crystal & system & method & remark & average magnitude of C_Q(⁷¹Ga) over 14 such Ga sites [MHz] & smallest magnitude of the ⁷¹Ga quadrupole coupling constant C_Q over 14 sites where the metal is Ga [MHz] & largest magnitude of the ⁷¹Ga quadrupole coupling constant C_Q over 14 sites where the metal is Ga [MHz] & standard deviation (1σ) of the magnitude of the ⁷¹Ga quadrupolar coupling constant C_Q over 14 sites where that atom is Ga [MHz] \\
\hline
amorphous InGaZnO4 (cooled at 3 K/ps) & metal with a share of the trapped electrons at an O vacancy holding one H (charge -1; with two electrons trapped on metals) & HSE06 on r²SCAN geometries & such values missed their lab check; a learned potential made the glass; most sites may ionize in a larger cell; some sites include a lasting rearrangement of the glass; most sites are probably less stable than at charge +1 & 23.7 & 8.9 & 53.0 & 11.2 \\